Simulation summary

Within rev-vdW-DF2, Sb incorporated on the Mo sublattice in WMoS4 (P-6m2) (1 in 4) (remark: doubtful) is found to have a net spin moment of the cell of 0.168 μB and a largest spin moment on one atom of 0.038 μB. A neutral As monovacancy in RbMg2AsSe (I-4m2) (under -1% of biaxial strain in the (001) plane (on the ordered crystal's own axes), 25-atom cell) was studied in DFT-PBEsol (remark: doubtful), where its net spin moment of the cell equals 0.403 μB and its largest spin moment on one atom equals 0.018 μB. Within DFT-PBEsol, Bi substituting for Te in Mn3Se2Te (P-3m1) (1 in 6) (remark: doubtful) is found to have a net spin moment of the cell of 0.126 μB and a largest spin moment on one atom of 3.964 μB. Si incorporated on the P sublattice in Sr2ZnP2 (C2/c) (1 in 12) was studied in revPBE, where its net spin moment of the cell equals 0.966 μB and its largest spin moment on one atom equals 0.493 μB. Within DFT-PBEsol, B incorporated on the Si sublattice (site 2 of 2) in GeSi3O8 (C2/m) (1 in 9) (remark: doubtful) is found to have a net spin moment of the cell of 0.469 μB and a largest spin moment on one atom of 0.129 μB. Within DFT (LDA), Ni substituting for Cu (site 1 of 2) in Cu2InGaSe4 (I-4) (1 in 8) is found to have a net spin moment of the cell of 1.071 μB and a largest spin moment on one atom of 0.610 μB. A neutral Ca monovacancy in matlockite-type CaFCl (48-atom cell) was studied in DFT-PBE, where its net spin moment of the cell equals 2 μB and its largest spin moment on one atom equals 0.186 μB. Within DFT-PBEsol, a neutral Al monovacancy (site 1 of 2) in InAl2N3 (Cmc21) (24-atom cell) (remark: doubtful: it relaxed to a cell whose proportions differ from the given one's by over 8%) is found to have a net spin moment of the cell of 2.875 μB and a largest spin moment on one atom of 0.436 μB. A neutral Cu monovacancy in CuCrS2 (R3m) (28-atom cell) was studied in optB88-vdW, where its net spin moment of the cell equals 20 μB and its largest spin moment on one atom equals 2.739 μB. Within mBJ, a neutral Si monovacancy in stishovite (SiO2) (24-atom cell) is found to have a net spin moment of the cell of 4 μB and a largest spin moment on one atom of 0.546 μB. Within DFT-PBEsol, a neutral Sn monovacancy (6-fold site) in Sn3GeSi2N8 (Imm2) (28-atom cell) (remark: doubtful: the moment doesn't fit the electron count, so bands are partly filled on this k-mesh) is found to have a net spin moment of the cell of 3.016 μB and a largest spin moment on one atom of 0.390 μB. A neutral Ta monovacancy in Li2TaNbO6 (R3) (40-atom cell) was studied in LAK, where its net spin moment of the cell equals 5 μB and its largest spin moment on one atom equals 0.903 μB. Within DFT-HSE06, a neutral C monovacancy in Sn3SiC4 (P-43m) (32-atom cell) (remark: doubtful) is found to have a net spin moment of the cell of 0.474 μB and a largest spin moment on one atom of 0.068 μB. Within DFT-r2SCAN, a neutral interstitial H atom in B1 MgO (32-atom cell) is found to have a net spin moment of the cell of 1 μB and a largest spin moment on one atom of 0.306 μB. Within DFT-PBEsol, a neutral As monovacancy (next to 4 In) in In3GaP2As2 (Pmm2) (32-atom cell) (remark: doubtful: the moment doesn't fit the electron count, so bands are partly filled on this k-mesh) is found to have a net spin moment of the cell of 0.575 μB and a largest spin moment on one atom of 0.056 μB. Within DFT (LDA), a neutral Ti monovacancy (site 2 of 2) in HfTi3O8 (Cmmm) (24-atom cell) (remark: doubtful: the moment doesn't fit the electron count, so bands are partly filled on this k-mesh) is found to have a net spin moment of the cell of 3.099 μB and a largest spin moment on one atom of 0.295 μB. Within r2SCAN+D3(BJ), C incorporated on the N sublattice in Ge3N4 (I-43d) (6.25% C) is found to have a net spin moment of the cell of 1 μB and a largest spin moment on one atom of 0.460 μB. Hf incorporated on the Ta sublattice in TaNbO5 (Pm) (1 in 4) was studied in DFT-r2SCAN (remark: doubtful), where its net spin moment of the cell equals 0.001 μB and its largest spin moment on one atom equals 0.000 μB. A neutral Mo vacancy in a sheet of WMoSe4 (36-atom cell) was studied in DFT-r2SCAN (remark: doubtful: the moment doesn't fit the electron count, so bands are partly filled on this k-mesh), where its net spin moment of the cell equals 2.151 μB and its largest spin moment on one atom equals 0.278 μB. Ga substituting for Ge (4-fold site) in SnGe5N8 (R-3m) (20% Ga) was studied in TASK, where its net spin moment of the cell equals 1 μB and its largest spin moment on one atom equals 0.090 μB. Within DFT-PBEsol, Al substituting for Si in thortveitite (Sc2Si2O7) (C2/m) (1 in 6) is found to have a net spin moment of the cell of 1 μB and a largest spin moment on one atom of 0.289 μB. Within DFT-PBEsol, a neutral Ga monovacancy (site 1 of 2) in In2GaN3 (P3m1) (36-atom cell) (remark: doubtful: the moment doesn't fit the electron count, so bands are partly filled on this k-mesh) is found to have a net spin moment of the cell of 2.75 μB and a largest spin moment on one atom of 0.469 μB. A neutral N monovacancy (next to 1 Ge and 2 Si) in GeSi5N8 (I-4) (28-atom cell) was studied in DFT-PBE, where its net spin moment of the cell equals 1 μB and its largest spin moment on one atom equals 0.074 μB. Within DFT-PBEsol, P incorporated on the Si sublattice (site 2 of 2) in Ge3Si (P3m1) (12.5% P) (remark: doubtful) is found to have a net spin moment of the cell of 0.245 μB and a largest spin moment on one atom of 0.017 μB. Within rev-vdW-DF2, a neutral F vacancy in H4SnN2F2 (C2/m) (36-atom cell) (remark: doubtful: the moment doesn't fit the electron count, so bands are partly filled on this k-mesh) is found to have a net spin moment of the cell of 0.872 μB and a largest spin moment on one atom of 0.260 μB. The neutral Sc self-interstitial in Ba2CuScO4 (P4/mmm) (32-atom cell) was studied in DFT-PBEsol, where its net spin moment of the cell equals 1 μB and its largest spin moment on one atom equals 0.314 μB. Within DFT-PBE, a neutral Ba monovacancy in Ba2CaMoO6 (I4/m) (40-atom cell) is found to have a net spin moment of the cell of 2 μB and a largest spin moment on one atom of 0.141 μB. A neutral Hf monovacancy in KLiHfN2 (Pmm2) (30-atom cell) was studied in DFT-PBEsol, where its net spin moment of the cell equals 4 μB and its largest spin moment on one atom equals 0.434 μB. N incorporated on the O sublattice (site 3 of 3) in Hf2Zr3O10 (I4/mmm) (10% N) was studied in DFT (LDA) (remark: doubtful: the moment doesn't fit the electron count, so bands are partly filled on this k-mesh), where its net spin moment of the cell equals 0.714 μB and its largest spin moment on one atom equals 0.378 μB. Mg incorporated on the vanadium sublattice in a sheet of VCl3 (12.5% Mg) was studied in DFT-PBE, where its net spin moment of the cell equals 13 μB and its largest spin moment on one atom equals 1.775 μB. Neutral antisite As on the In sublattice (next to 4 As) in In2Ga2PAs3 (R3m) (32-atom cell) was studied in DFT-PBEsol (remark: doubtful), where its net spin moment of the cell equals 0.140 μB and its largest spin moment on one atom equals 0.024 μB. Within DFT-PBE, a neutral B monovacancy in calcite-type GaBO3 (R-3c) (40-atom cell) is found to have a net spin moment of the cell of 3 μB and a largest spin moment on one atom of 0.709 μB.